Relaxed structures from a DFT study of these cases:
- the reaction Ga* + H(Me2amd)(g) → Ga(Me2amd)* + H* (on O) (Me2amd = N,N'-dimethylacetamidinate) at a top Ga atom (originally bonded to 3 O) on bare β-Ga2O3(010)
- a top Ga atom (originally bonded to 3 O) carrying 1 Me2amd (the surface has 1 H on its O atoms; Me2amd = N,N'-dimethylacetamidinate) on bare β-Ga2O3(010)

They can include metastable forms and reference structures, such as a clean host or a free molecule. Learned potentials proposed many of the starting structures, and made any amorphous part.

A slab (C4Ga48H10N2O72), relaxed in r2SCAN+rVV10 with the first 40 atoms held:
136
Lattice="11.595 0 0 -2.9132 11.8541 0 0 0 27.5" pbc="T T F"
O 1.456 0.069 6.014
O 7.253 0.069 6.014
O 1.499 3.641 6.036
O 7.296 3.641 6.036
O 4.134 3.983 6
O 9.931 3.983 6
O -1.263 7.878 6
O 4.535 7.878 6
O 1.372 8.219 6.035
O 7.17 8.219 6.035
O 1.416 11.791 6.014
O 7.213 11.791 6.014
Ga 1.415 1.8 6.404
Ga 7.213 1.8 6.404
Ga -0.049 4.481 6.366
Ga 5.748 4.481 6.366
Ga 2.92 7.38 6.366
Ga 8.718 7.38 6.366
Ga 1.456 10.06 6.404
Ga 7.253 10.06 6.404
Ga 4.34 0.983 7.488
Ga 10.137 0.983 7.488
Ga 3.006 4.064 7.471
Ga 8.803 4.064 7.471
Ga -0.135 7.796 7.471
Ga 5.663 7.796 7.471
Ga -1.469 10.877 7.488
Ga 4.329 10.877 7.488
O 0.099 5.854 7.574
O 5.896 5.854 7.574
O 2.772 6.006 7.574
O 8.57 6.006 7.574
O 0.068 2.008 7.723
O 5.866 2.008 7.723
O 2.818 2.07 7.684
O 8.616 2.07 7.684
O 0.053 9.79 7.684
O 5.85 9.79 7.684
O 2.803 9.852 7.722
O 8.6 9.852 7.722
O 4.479 7.772 9.049
O 1.491 0.006 9.088
O 4.292 0.002 9.087
O 10.091 0.03 9.123
O 1.551 3.878 9.131
O 7.362 3.875 9.114
O 4.183 4.072 9.055
O 9.987 4.09 9.052
O -1.31 7.788 9.056
O 1.321 7.983 9.129
O 7.102 7.984 9.111
O 4.374 11.83 9.124
Ga 0.01 4.933 9.197
Ga 5.805 4.905 9.18
Ga 2.863 6.927 9.195
Ga 8.659 6.961 9.17
Ga 1.318 1.905 9.254
Ga 7.132 1.881 9.251
Ga 1.551 9.958 9.252
Ga 7.331 9.978 9.251
Ga 2.997 3.999 10.538
Ga 8.786 4.034 10.513
Ga 5.672 7.823 10.519
Ga -0.115 7.865 10.535
Ga 4.32 1.009 10.596
Ga -1.456 10.852 10.596
Ga 10.101 1.011 10.685
O 0.126 1.872 10.74
O 5.929 1.885 10.734
O 2.78 2.064 10.653
O 8.567 2.08 10.67
O 2.813 5.902 10.701
O 5.84 5.907 10.694
O 0.053 5.96 10.703
O 8.624 5.953 10.687
O 0.089 9.801 10.65
O 5.897 9.781 10.663
O 2.738 9.992 10.74
O 8.535 9.97 10.733
Ga 4.363 10.845 10.684
O 10.032 4.072 12.034
O 4.426 7.813 12.028
O 1.469 3.86 12.133
O 4.232 3.937 12.103
O 7.294 3.888 12.112
O -1.358 7.935 12.096
O 1.393 8.002 12.133
O 7.166 7.975 12.093
O 4.233 0.069 12.227
Ga 8.702 6.964 12.229
O -1.374 11.796 12.228
O 10.033 0.022 12.257
Ga 7.097 1.87 12.34
Ga 5.761 4.943 12.284
Ga 0.001 4.995 12.302
Ga 2.876 6.877 12.297
Ga 7.348 9.976 12.339
O 4.431 11.827 12.26
Ga 1.146 1.87 12.384
Ga 1.718 9.997 12.384
Ga 8.751 4.007 13.328
Ga 5.711 7.799 13.347
Ga 4.308 1.491 13.379
Ga 2.861 4.111 13.4
Ga 0.009 7.758 13.404
Ga -1.45 10.375 13.38
O 8.585 2.245 13.707
O 5.874 9.583 13.692
Ga 10.043 1.09 13.795
O -0.015 1.994 13.769
O 5.904 2.037 13.771
O 2.751 2.286 13.795
O 2.895 5.848 13.795
O 8.489 5.819 13.768
O -0.098 6.022 13.799
O 5.995 6.044 13.771
O 0.108 9.581 13.796
O 8.556 9.802 13.762
O 2.867 9.873 13.776
Ga 4.423 10.742 13.791
H 7.461 5.916 13.943
N 9.846 0.168 15.474
H 2.571 11.626 15.504
N 4.647 11.64 15.485
H 0.312 0.431 15.555
C 5.797 11.805 16.129
C 11.116 0.028 16.188
C 3.383 11.757 16.217
H 8.414 10.831 16.4
H 6.201 0.885 16.684
H 3.26 10.972 16.967
H 11.135 0.599 17.119
C 5.846 11.737 17.631
H 6.511 10.927 17.933
H 9.17 0.806 18.044
H 4.871 11.562 18.069
